First-principles data

When LaCaSi2 (001) [Cmcm] (slab thickness = 13.1 Å) is calculated with HSE06 (remark: doubtful: it includes the strain energy of another functional's geometry), the E_surf is 0.97 J/m².

When CoCeSb2 (100) [P4/nmm] (slab thickness = 4.3 Å) is calculated with PBEsol, the total magnetic moment per atom is 0.00 μB per atom.

We ran PBEsol on Ni4Co2Fe [R3m] and found that its formation energy per atom is 0.00 eV/atom.

When a neutral vacancy on the Mo sublattice (V_Mo) (next to 3 C and 3 N) in Mo3TiC2N2 [P-6m2] (simulation box of 32 atoms) is calculated with PBEsol, the density of states within about 0.4 eV of the Fermi energy is 0.467 states/eV per atom.

When the (010) surface of CdZn2O3 [Cc] (5.0 Å film) is calculated with HSE06, the IP is 6.13 eV.

When Cu2HPS4 [P1] is calculated with SG4, the calculated band gap is 1.36 eV.

We ran r²SCAN0 on InSc5N6 [P2/m] and found that its calculated largest gap near EF is 2.591 eV and its calculated E_LUMO − E_HOMO is 2.591 eV.

We ran LDA on ordered CdS0.5Se0.5 (11-20) [P3m1] (slab thickness = 6.3 Å) and found that its E_vac − E_CBM is 4.30 eV.

We ran HSE06 on Sr substituting for La in rhombohedral LaGaO3 [R-3c] (1 in 8) (remark: doubtful) and found that its net μ_spin per cell is 1 Bohr magnetons.

We ran PBEsol+D3(BJ) on Zn2Hg2CdS5 (11-20) [R3m] (slab thickness = 4.0 Å) and found that its IP is 5.90 eV.

When a neutral vacancy on the Ti sublattice (V_Ti) (site 2 of 3) in Ti3MnC2As2 [P3m1] (32-atom supercell, elemental reference states) is calculated with r2SCAN, the energy of formation is 4.93 eV.

When MgBaO2 (001) [Pnma] (slab thickness = 12.0 Å) is calculated with vdW-DF, the calculated band gap is 3.09 eV.

When In-site Hf (Hf_In) in φ-In2Ag (1 of 16 replaced) is calculated with LDA (remark: doubtful: it includes the strain energy of another functional's geometry), the substitution energy is 0.50 eV.

We ran PBEsol on Ir-site Re (Re_Ir) in A15 IrMo3 (1 of 8 replaced) and found that its density of states within about 0.4 eV of the Fermi energy is 1.023 states/eV per atom.

When Pt8Fe2Mn [C2/m] is calculated with r2SCAN, the lattice parameter along the a axis is 13.91 angstrom, the b-axis length is 3.928 angstrom, the cell parameter along the c axis is 6.205 angstrom, the ρ is 17.62 g cm⁻³, the average nearest-neighbor distance ⟨dNN⟩ is 2.666 angstrom and the conventional unit cell angle β is 106.3 deg.

We ran PBEsol on FeAs4 (110) [C2/m] (slab thickness = 10.5 Å) and found that its density of states within about 0.2 eV of the Fermi energy is 0.478 states/eV per atom.

Experiment gives SnTe (cubic, Fm-3m) a work function of 5.4 eV (298 K). We ran PBEsol on SnTe (10-10) [P63/mmc] (slab thickness = 11.2 Å) and found that its electron work function is 4.41 eV.

When Sc-site Ti (Ti_Sc) (next to 2 As, 3 Sb and 1 Te) in Sc4Sb2AsTe [P2/m] (1 of 16 replaced) is calculated with SOGGA (remark: doubtful: it includes the strain energy of another functional's geometry), the substitution energy is 1.48 eV.

We ran MACE-MPA-0 (machine-learned potential) on AuK5O2Te [P4/mmm] and found that its Voigt–Reuss–Hill shear modulus is 11.88 GPa, its Young's modulus (Voigt–Reuss–Hill average) is 30.48 GPa, its elastic modulus C11 is 42.82 GPa, its elastic modulus C12 is 8.54 GPa, its elastic modulus C13 is 14.28 GPa and its elastic modulus C33 is 53.66 GPa.

We ran LDA on a neutral Sc-on-Ga antisite (next to 2 Co, 7 Ga and 2 Sc) in Sc2CoNiGa10 [P4/mmm] (28-atom cell) and found that its density of states within about 0.4 eV of the Fermi energy is 0.374 states/eV per atom.

When the (100) surface of W2RuSe4 [P-1] (13.1 Å film) is calculated with HSE06, the IP is 5.30 eV.

We ran PBEsol on a neutral vacancy on the Cd sublattice (V_Cd) (site 4 of 4) in ZnCd2MgO4 [Cm] (32-atom supercell, elemental reference states) and found that its energy of formation is 4.95 eV.

When pilsenite (Bi4Te3) is calculated with HSE06, the calculated E_LUMO − E_HOMO is 0.000 eV.

When InRh2Y3 [P4/mmm] is calculated with HSE06 (remark: doubtful: it includes the strain energy of another functional's geometry), the formation energy per atom is -0.91 eV/atom.